CdZn5S6 (P3m1), +3% biaxial strain in the (0001) plane by GLLB-SC -> calculated Eg 2.83 eV
rhombohedral AsCdPTi (R3m, no. 160), +2% (0001) biaxial strain, out-of-plane dimension fixed by DFT-PBEsol -> calculated Eg 0.67 eV
rhombohedral YAlO3 (yttrium orthoaluminate) (R32, no. 155), -2% equibiaxial strain in (0001) by MS2 -> calculated Eg 4.92 eV
rock-salt TiN (Fm-3m), +3% biaxial strain in the (001) plane by DFT (r2SCAN) -> calculated Eg 0.00 eV; vs measured: unstrained TiN (rock-salt (B1), Fm-3m): band gap = 0 eV (a metal, no gap)